Simulation summary

According to DFT-r2SCAN, Au migration by the interstitial mechanism in TaN (P-6m2) (remark: not checked against measurements) has an Em in the (001) plane of 2.86 eV, an upper bound on the migration barrier for three-dimensional diffusion of 4.77 eV, a formation energy of the highest transition state for Au migration, referenced to bulk Au of 16.94 eV, an energy of the true interstitial relative to the lowest-energy configuration, in which it occupies a host site of 1.99 eV and an Em for the direct interstitial mechanism, solute never residing on a host site of 2.09 eV.